DFT results

Formula & System & Method & Remark & Relative energy with respect to the ferroelectric Pca2_1 phase [meV per formula unit] \\
\hline
antipolar orthorhombic (Pbca) ZrO2 with Be on 9.38% of the cation sites and compensating vacancies on 4.69% of the O sites & stress-free, one quasi-random Zr29Be3O61 cell & DFT-r2SCAN & not checked against measurements; a more distorted form of the stress-free polar phase is lower & -24.3 \\